Formula & Symmetry & Case & Functional & Calculated band-gap energy [eV] & experimental value \\
\hline
rock-salt BaTe & - & - & HSE06 & 2.33 & - \\
Cd2Hg2Mg5ZnSe10 & Pm & - & r2SCAN50 & 3.76 & - \\
BaSr8Ca4 & I4/m & - & HSE06 & 0.00 & - \\
(010) La2PtGa surface & P21/m & 13.0 Å film & HSE06 & 0.00 & - \\
CdCu2O3 & P2/m & - & HSE03 & 0.00 & - \\
(100) Ca3Mg2Al7 surface & C2/m & 4.6 Å film & HSE03 & 0.00 & - \\
(100) LaPtGa2Al surface & Imm2 & 8.5 Å film & r2SCAN+SOC & 0.00 & - \\
(010) CaLaAgTe3 surface & P21/m & 4.3 Å film & TASK & 2.66 & - \\
MnPd4CuNi3 & Fmm2 & - & r2SCAN & 0.00 & - \\
YNi2Al2 & I4/mmm & - & HSE12s+SOC & 0.00 & - \\
(010) CuGe2P3 surface & Cc & 17.0 Å film & HSE06 & 0.27 & bulk CuGe2P3 (phase not stated): band gap 0.9 eV (298 K) \\
(110) Y2NiZn surface & Fm-3m & 12.1 Å film & LDA & 0.00 & - \\
(010) BaV2O6 surface & C2/m & 5.6 Å film & r2SCAN & 3.48 & - \\
ScAlSe2Te & Imm2 & - & HISS & 1.68 & - \\
MgSc2Zn & P4mm & (110) surface, 4.4 Å film & HSEsol & 0.00 & - \\
(11-20) KTlI2 surface & R-3m & 9.8 Å film & LDA & 2.81 & - \\